atomic Cl adsorbed on α-cristobalite SiO2(101) with 2.4 OSiMe3 and 2.4 OH per nm², coverage 0.61 per nm², reacted: on 1 Si, CH3 came loose from the slab, and in the surface 1 Si-C bond opened by rev-vdW-DF2//r2SCAN+rVV10 (remark: not checked against measurements; one of several forms of this termination; other products may be lower) -> reactive chemisorption energy, gas-phase reference (negative = exothermic) -1.27 eV
CF$_3$COOH adsorption complex on Si$_{0.5}$Ge$_{0.5}$(100)-(2x1) at an hydrogen coverage of one atom per dimer atom, coverage 0.82 per nm², reacted: C2H2O2F3 (with H from the surface, on Si) by rev-vdW-DF2//r2SCAN+rVV10 (remark: not checked against measurements; one random arrangement of the alloy; other products may be lower) -> reactive chemisorption energy, gas-phase reference (negative = exothermic) -1.38 eV
TiN(111) with 1 ML O on the next N sites, H on 1/3 of the O, and adsorbed SF$_6$, coverage 1.08 per nm², reacted: split into SF4 (unbound) and 2 × F (on Ti), 2 S-F bonds opened by r2SCAN+rVV10 (remark: not checked against measurements; an idealized termination; other products may be lower) -> reactive chemisorption energy, gas-phase reference (negative = exothermic) -3.95 eV
acetic acid adsorbed on bare monoclinic HfO2(001), coverage 0.95 per nm², reacted: split into C2H3O (on Hf and O) and OH (on Hf), 1 C-O bond opened by ωB97M-V//r2SCAN+rVV10 (remark: the surface is metastable, as it has a lower form; other products may be lower) -> reactive chemisorption energy, gas-phase reference (negative = exothermic) -3.80 eV
F$_2$ adsorbate on a fluorinated m-ZrO$_2$($\bar{1}$11) slab, 18.0 F atoms/nm², coverage 0.75 per nm², reacted: split into 2 × F (on Zr), 1 F-F bond opened by HSE06-D3//r2SCAN+rVV10 (remark: not checked against measurements; the surface is metastable, as it has a lower form; other products may be lower) -> reactive chemisorption energy, gas-phase reference (negative = exothermic) -2.27 eV
SiHCl3 adsorbed on bare Rh(111), coverage 1.01 per nm², reacted: split into SiCl2 (on Rh), H (on Rh) and Cl (on Rh), 1 Si-H and 1 Si-Cl bonds opened by vdW-DF2 (remark: the same calculation in r2SCAN+rVV10 missed its lab check; other products may be lower) -> reactive chemisorption energy, gas-phase reference (negative = exothermic) -1.79 eV
SiCl$_2$ on Si(100)(2×1) with a single OH and a single H on each dimer, the OH groups aligned on one side of the row, coverage 0.85 per nm², reacted: SiOHCl2 (with OH from the surface, on Si) by r2SCAN+rVV10 (remark: not checked against measurements; other products may be lower) -> reactive chemisorption energy, gas-phase reference (negative = exothermic) -2.68 eV
HBr adsorbed on bare bixbyite Y2O3(111), coverage 0.52 per nm², reacted: split into Br (on Y) and H (on O), 1 Br-H bond opened by ωB97M-V//r2SCAN+rVV10 (remark: not checked against measurements; other products may be lower) -> reactive chemisorption energy, gas-phase reference (negative = exothermic) -3.82 eV